{"compound": "CsRb2Na3P2", "space_group": "R-3m", "method": "GGA-PBEsol", "remark": "doubtful", "harmonic mean of the directional hole effective masses [m0]": 1.325}
{"compound": "Zn2RhCu", "space_group": "P4mm", "method": "PBEsol+DMFT", "long-time d-shell moment in the paramagnet (maximum over sites) [μB]": 0.069, "largest instantaneous d-shell magnetic moment [μB]": 1.061, "quasiparticle mass renormalisation": 1.087}
{"compound": "Ti2PdAu3", "space_group": "P4mm", "method": "r2SCAN+SOC", "average volume per atom [Å³ per atom]": 16}
{"compound": "Y2Rh4AlGa3", "space_group": "Amm2", "method": "r²SCAN", "D(E) averaged from about 0.2 eV below to about 0.2 eV above E_F [states/eV per atom]": 0.472}
{"compound": "Sc2Co3Ga", "space_group": "R-3m", "method": "HSE03", "D(E) averaged from about 0.2 eV below to about 0.2 eV above E_F [states/eV per atom]": 0.549}
{"compound": "KY2BiO6", "space_group": "R3", "system": "at a pressure of 8 GPa", "method": "r²SCAN", "low-frequency dielectric constant": 10}
{"compound": "BaGa", "space_group": "R-3m", "method": "BEEF-vdW", "average volume per atom [Å³ per atom]": 40}
{"compound": "V2Al2Zn", "space_group": "P-1", "method": "HISS", "remark": "doubtful: it relaxed to a cell whose proportions differ from the given one's by over 8%", "D(E) averaged from about 0.4 eV below to about 0.4 eV above E_F [states/eV per atom]": 0.344, "mixing energy relative to V2Al3 and V2Zn3 in the C2/m structure [meV/atom]": 70.67}
{"compound": "TiCrRu5Ir", "space_group": "Amm2", "method": "r²SCAN", "average bond length from Ru to its 12 closest atoms [Å]": 2.680}
{"compound": "Ta3B4", "space_group": "Immm", "method": "DFT-LDA", "calculated band gap E_g [eV]": 0.0}
{"compound": "Ta2WNb", "space_group": "F-43m", "system": "in the Ta2WMo lattice", "method": "TPSS", "D(E) averaged from about 0.2 eV below to about 0.2 eV above E_F [states/eV per atom]": 0.984, "average band velocity magnitude at E_F [10⁵ m/s]": 6.524}
{"compound": "MnCu2Ga", "space_group": "P4/mmm", "method": "SevenNet-0 (machine-learned potential)", "remark": "not the ground state; without LO-TO splitting", "highest optical phonon frequency at Γ [cm⁻¹]": 217}